First-principles data

YScTaNbO8 in P2 / AM05 (remark: doubtful: it includes the strain energy of another functional's geometry) / mixing enthalpy with respect to P2 YScTa2O8 and P2 YScNb2O8: 0.018 meV per atom